First-principles data

- SnGe6C in R3m: DFT-r2SCAN formation energy 0.25 eV/atom
- sodium lanthanum telluride (NaLaTe2) in R-3m: RPA@r2SCAN formation energy -1.58 eV/atom
- sodium indium chloride (NaIn2Cl3) in Immm: PET-MAD-S 1.6 (machine-learned potential) formation energy -1.29 eV/atom
- LiH2N in P-421m: r2SCAN+D3(BJ) formation energy -0.61 eV/atom [observed: LiH2N (tetragonal, I-4): formation enthalpy = -182 kJ/mol (298 K)]
- Ba4Sn3O10 in I4/mmm: DFT (LDA) (remark: doubtful: it includes the strain energy of another functional's geometry) formation energy -2.69 eV/atom
- strontium molybdenum fluoride (SrMoF6) in R-3: DFT-PBEsol formation energy -3.00 eV/atom
- Zr2AgAl in P4/mmm: DFT-HSE06 formation energy -0.27 eV/atom
- Mn-Nb compound Mn2Nb5 in R-3m: SevenNet-l3i5 (machine-learned potential) formation energy 0.16 eV/atom
- lithium scandium telluride (LiScTe2) in P-3m1: rSCAN formation energy -1.39 eV/atom
- Sb2STeSe in P2/m: r2SCAN+rVV10 formation energy -0.25 eV/atom
- InGaAlAs3 in P3m1: DFT (LDA) formation energy -0.31 eV/atom
- Ca4Cl5F3 in Pm: DFT (LDA) (remark: doubtful: it includes the strain energy of another functional's geometry) formation energy -3.15 eV/atom